First-principles data

| compound | theory | remark | distance to the nearest W atom (at the easiest hop's saddle) [Å] | height above the clean surface's outermost atom (at the easiest hop's saddle) [Å] | Bader charge (at the easiest hop's saddle) [e] | magnitude of its Hirshfeld spin moment (at the easiest hop's saddle) [μB] |
|---|---|---|---|---|---|---|
| single W adatom on W(110) with 25% of the surface-layer atoms replaced by Pb | r2SCAN+rVV10 | the added element's arrangement is assumed | 2.24 | 1.14 | 0.05 | 0.77 |